Calculated properties

InGaSbP (#8) | PET-OMat-S+D3(BJ) (machine-learned potential) | atomic volume: 27 Å^3/atom
MoRh (P-6m2), (11-20) surface, 6.9 Å film | GGA-PBE | electronic DOS in a window of about ±0.2 eV centered on the Fermi energy: 1.232 states/eV per atom
Mg3SSeTe (#156), (11-20) face, slab thickness = 6.4 Å | GGA-PBE | avg. NN distance rNN: 2.512 Å | geometric slab thickness excluding atomic radii: 5.044 Å | shortest interatomic distance d_min: 2.377 Å
insizwaite (PtBi2), (001) face, slab thickness = 6.7 Å | r²SCAN | electronic DOS in a window of about ±0.2 eV centered on the Fermi energy: 0.276 states/eV per atom